With r²SCAN, we obtain for Cu at the W Σ3 (112) symmetric tilt GB with [1-10] tilt axis (bcc) (0.74 nm² per solute atom) (remark: not checked against measurements) an energy change on moving the solute from a substitutional site in bulk W to the free-surface site where cleavage leaves it of -1.46 eV. With r²SCAN, we obtain for Ti at the W(001)/TiN(001) coincidence interface (one solute per 0.80 nm² of interface, lattice-matched at 8:9 surface cells with a 45° twist, mismatch strain of -0.2% and -0.2% taken up by TiN) (remark: not checked against measurements; an idealized interface, with no sites tried inside the TiN) a free-surface segregation energy, solute on the TiN fracture surface, referenced to a substitutional site in bulk tungsten (negative if bound) of 3.04 eV.